Calculated properties

* wurtzite AlN in P63mc, Si on N's site, charge 0, spin 1/2, about C1 symmetry, nucleus: Al with 3 N at 1.87 to 1.88 Å and 1 Si at 2.22 Å, 2.22 Å from the atom with the most spin: hybrid DFT (HSE06) (remark: the isotropic part lacks core polarization) isotropic ²⁷Al hyperfine coupling a -14.9 MHz, axial ²⁷Al hyperfine coupling b (A∥ = a + 2b) 1.18 MHz
* α-aluminum(III) oxide in R-3c, C_O center, charge -1, spin 1/2, about C2 symmetry, nucleus: Al with 1 C at 1.88 Å and 5 O at 1.88 to 2.06 Å, 1.88 Å from the atom with the most spin, mean of 2 alike: hybrid DFT (HSE06) (remark: the isotropic part lacks core polarization) isotropic ²⁷Al hyperfine coupling a -12.0 MHz, axial ²⁷Al hyperfine coupling b (A∥ = a + 2b) 3.62 MHz